amorphous InGaZnO$_{4}$ generated with a cooling rate of 270 K/ps, Zn atom (neighbours O at 1.92, 1.97 and 2.02 Å; nearest metal Zn at 2.79 Å; 2.13 Å from the defect) at an O vacancy (charge +1; the missing O was bonded to 1 In, 1 Ga and 2 Zn; nearest metals Ga at 1.8 Å, Zn at 2.1 Å, In at 2.3 Å, Zn at 2.7 Å and Ga at 3.5 Å)
functional: r2SCAN
remark: a learned potential made the glass; it may ionize in a larger cell; this form is never the stable one in HSE06
atomic s spin population ρ$_{s}$ in the PAW sphere: 0.030 electrons
spin-up minus spin-down p occupancy of the atom's PAW sphere: 0.031 electrons
d contribution to the atomic spin moment inside the PAW sphere: 0.005 electrons

amorphous In-Ga-Zn-O (In:Ga:Zn = 1:3:2), H atom (neighbours Zn at 1.71 Å (which has 4 O), Zn at 1.86 Å (3 O); nearest O at 2.41 and 2.43 Å) with the most spin in its sphere at interstitial H (charge 0; as H on metal; nearest metals Zn at 1.7 Å, Zn at 1.9 Å, Zn at 2.7 Å, In at 2.8 Å and Zn at 2.8 Å)
functional: LAK on r2SCAN geometries
remark: a learned potential made the glass; this form is never the stable one in HSE06
atomic s spin population ρ$_{s}$ in the PAW sphere: 0.206 electrons

amorphous In-Ga-Zn-O (In:Ga:Zn = 1:1:2), Zn atom (neighbours O at 1.95, 1.99, 2.06 and 2.12 Å; nearest metal Zn at 2.86 Å; 2.29 Å from the defect) at interstitial H (charge 0; as H on metal; nearest metals Zn at 1.7 Å, Zn at 2.3 Å, In at 2.7 Å, Ga at 2.7 Å and Zn at 3.0 Å)
functional: HSE06 on r2SCAN geometries
remark: a learned potential made the glass; this form is never the stable one in HSE06
atomic s spin population ρ$_{s}$ in the PAW sphere: -0.004 electrons
spin-up minus spin-down p occupancy of the atom's PAW sphere: -0.004 electrons
d contribution to the atomic spin moment inside the PAW sphere: 0.004 electrons

non-crystalline Ga-Zn oxide of metal composition Ga:Zn = 1:1, O atom (neighbours Ga at 1.81 Å (which has 4 O), Zn at 1.99 Å (4 O), Zn at 2.01 Å (3 O); 2.86 Å from the defect) at an O vacancy holding one H (charge 0; as H on metal; the missing O was bonded to 1 Ga and 3 Zn; nearest metals Ga at 1.9 Å, Zn at 2.4 Å, Zn at 2.6 Å, Ga at 2.8 Å and Zn at 2.9 Å)
functional: LAK on r2SCAN geometries
remark: a learned potential made the glass; this form is never the stable one in HSE06
atomic s spin population ρ$_{s}$ in the PAW sphere: 0.005 electrons
spin-up minus spin-down p occupancy of the atom's PAW sphere: 0.068 electrons